RPBE//rev-vdW-DF2 run on reaction MoO2(acac)2* → MoO2(acac)* + acac* on Mo(110) precovered with 9.1 O per nm², 1.75 nm² cell, acac: acetylacetonate (remark: the barrier may be too high, as the path starts above the reactants' lowest state; DFT didn't follow the whole path) finished: forward activation barrier from the adsorbed reactant = 0.76 eV, TS energy vs. gas-phase reactant = -0.56 eV, transition-state destabilisation relative to the clean surface, both energies referenced to the gas (positive = less stable) = 1.96 eV
RPBE//rev-vdW-DF2 run on the reaction N2H4* → NH2NH* + H* on Ru(10-15) precovered with 5.9 C2H5 per nm², 1.35 nm² cell (remark: the layer has a lower arrangement that the search missed; the barrier may be too high, as the path starts above the reactants' lowest state; the search may have missed a lower arrangement of the layer; the reactant is unbound in this method, so this means little) finished: forward activation barrier from the adsorbed reactant = 1.20 eV
RPBE//rev-vdW-DF2 run on CH3OH(ads) → CH2OH(ads) + H(ads) on RuAl(110) with mixed Al/Ru termination finished: forward activation barrier from the adsorbed reactant = 0.85 eV, TS energy vs. gas-phase reactant = 0.69 eV
optB88-vdW//rev-vdW-DF2 run on the reaction RhO(MeCp)* → RhO* + (MeCp)* on Rh(100) (remark: the same calculation in rev-vdW-DF2 missed its lab check; a bond is so stretched that an adsorbate may be little more than its pieces) finished: forward activation barrier from the adsorbed reactant = 0.59 eV
optB88-vdW//rev-vdW-DF2 run on reaction Ir(C2H4)2(Cp)* → Ir(C2H4)(Cp)* + C2H4* on Ir(111) precovered with 5.0 O per nm², 1.61 nm² cell (remark: the same calculation in rev-vdW-DF2 missed its lab check on clean surfaces' barriers) finished: forward activation barrier from the adsorbed reactant = 1.37 eV